## Ga on Si's site near the interface of amorphous SiO2 on amorphous InGaZnO4, 0.1 Å into the amorphous SiO2 from interface 1, at a site bonded to 4 O
HSE results
remark: one site in one model; involves a charge at which the stack's own anions bond to each other; not converged with the cell's size; this method missed its lab check
thermodynamic transition level ε(+1/0) relative to the valence band maximum of amorphous InGaZnO4: 0.16 eV
E_C − E_t (+1/0, a-InGaZnO4): 2.47 eV
thermodynamic transition level ε(+1/0) relative to the valence band maximum of amorphous SiO2: 0.54 eV
E_C − E_t (+1/0, a-SiO2): 6.93 eV

## an O vacancy with added H and F near the interface of amorphous Al2O3 on amorphous InGaZnO4, 5.1 Å into the amorphous Al2O3 from interface 1
r²SCAN results
remark: one site in one model; one charge is only metastable; the same calculation in HSE06 missed its lab check
thermodynamic transition level ε(+2/+1) relative to the valence band maximum of amorphous InGaZnO4: 4.58 eV
thermodynamic transition level ε(+2/0) relative to the valence band maximum of amorphous InGaZnO4: 2.61 eV

## an O vacancy with added S near the interface of amorphous HfO2 on amorphous InGaZnO4, 5.7 Å into the amorphous HfO2 from interface 1
HISS results
remark: one site in one model; one charge is only metastable; the defect moves or rebonds away from this site; includes a wider rearrangement of the stack; its depth differs with its charge; the same calculation in HSE06 missed its lab check
thermodynamic transition level ε(+2/+1) relative to the valence band maximum of amorphous InGaZnO4: 4.25 eV